Calculated properties

Ag2TeS2Se (Cmc21) by GGA-PBEsol -> lowest ω_opt(Γ) (< 0 if imaginary) 30.33 1/cm
CaPtGe (P-62m) by GGA-PBEsol -> lowest ω_opt(Γ) (< 0 if imaginary) 67.42 1/cm
Ba2GaAsP (Pmmn) by SevenNet-0 (machine-learned potential) -> lowest ω_opt(Γ) (< 0 if imaginary) 41.62 1/cm
Ca3MgAg2 (P4/mmm) by GGA-PBEsol -> lowest ω_opt(Γ) (< 0 if imaginary) 59.45 1/cm
Au3AgSn3 (R-3) by PET-MAD-S 1.6 (machine-learned potential) -> lowest ω_opt(Γ) (< 0 if imaginary) 25.69 1/cm
Li2RaSnSe4 (I-42m) by GGA-PBEsol -> lowest ω_opt(Γ) (< 0 if imaginary) 52.67 1/cm, mean high-frequency relative permittivity 6.010, static refractive index n(0) averaged over directions 2.451
Ti3Ga2N (P4132) by PET-MAD-S 1.6 (machine-learned potential) -> lowest ω_opt(Γ) (< 0 if imaginary) 97.08 1/cm
Mg5Ni (P4/mmm) by GGA-PBEsol -> lowest ω_opt(Γ) (< 0 if imaginary) 92.92 1/cm
ordered Cd0.2Zn0.8S0.4Te0.6 (Cm) by PET-OMat-S (machine-learned potential) -> lowest ω_opt(Γ) (< 0 if imaginary) 45.44 1/cm
ZrAuGa (P63mc) by GGA-PBEsol -> lowest ω_opt(Γ) (< 0 if imaginary) 84.58 1/cm
YPd2Sn2 (P4/nmm) by PET-OMat-S (machine-learned potential) -> lowest ω_opt(Γ) (< 0 if imaginary) 30.37 1/cm
ZrCrB (P4/nmm) by GGA-PBEsol -> lowest ω_opt(Γ) (< 0 if imaginary) 189.9 1/cm
RbGeF2Cl (P21/m) by PET-MAD-S 1.6 (machine-learned potential) -> lowest ω_opt(Γ) (< 0 if imaginary) 33.86 1/cm
Ag4Zn (C2/m) by AM05 -> lowest ω_opt(Γ) (< 0 if imaginary) 96.08 1/cm
BaAuAgGe2 (I-4m2) by GGA-PBEsol -> lowest ω_opt(Γ) (< 0 if imaginary) 33.48 1/cm
ordered Ta0.5Nb0.5N (P-62m) by GGA-PBEsol -> lowest ω_opt(Γ) (< 0 if imaginary) 168.7 1/cm
Y3Au4Ga2 (C2/m) by GGA-PBEsol -> lowest ω_opt(Γ) (< 0 if imaginary) 40.14 1/cm
Na3H2I (Immm) by GGA-PBEsol -> lowest ω_opt(Γ) (< 0 if imaginary) 69.32 1/cm
ScSbSe (P4/nmm) by GGA-PBEsol -> lowest ω_opt(Γ) (< 0 if imaginary) 47.46 1/cm
Sr2Ni2Sn2N (C2/m) by SevenNet-l3i5 (machine-learned potential) -> lowest ω_opt(Γ) (< 0 if imaginary) 72.54 1/cm
SrRhSn (P4/nmm) by GGA-PBEsol -> lowest ω_opt(Γ) (< 0 if imaginary) 79.97 1/cm
Ti4Nb2CN5 (C2/m) by PET-OMAD-S (machine-learned potential) -> lowest ω_opt(Γ) (< 0 if imaginary) 153.3 1/cm
Pd4Au3In2 (C2/m) by GGA-PBEsol -> lowest ω_opt(Γ) (< 0 if imaginary) 52.51 1/cm
MoNiP (Pnma) by GGA-PBEsol -> lowest ω_opt(Γ) (< 0 if imaginary) 133.3 1/cm
Pb2CdS3 (Immm) by SevenNet-l3i5 (machine-learned potential) -> lowest ω_opt(Γ) (< 0 if imaginary) -46.75 1/cm
Mg2RhSi (P63/mmc) by MACE-MPA-0 (machine-learned potential) -> lowest ω_opt(Γ) (< 0 if imaginary) 107.8 1/cm
Fe2Ga3 (P-3m1) by GGA-PBEsol -> lowest ω_opt(Γ) (< 0 if imaginary) 94.02 1/cm
InGaNAs (R3m) by PET-OMat-S (machine-learned potential) -> lowest ω_opt(Γ) (< 0 if imaginary) 34.11 1/cm
Mg6Si2N (Fm-3m) by GGA-PBEsol -> lowest ω_opt(Γ) (< 0 if imaginary) 49.19 1/cm
SrAg4 (I4/mmm) by GGA-PBEsol -> lowest ω_opt(Γ) (< 0 if imaginary) 61.71 1/cm
BaPdO3 (P63mc) by SevenNet-0 (machine-learned potential) -> lowest ω_opt(Γ) (< 0 if imaginary) 57.45 1/cm
FeCo4Ni (P3m1) by MEAM (force field) -> lowest ω_opt(Γ) (< 0 if imaginary) 74.87 1/cm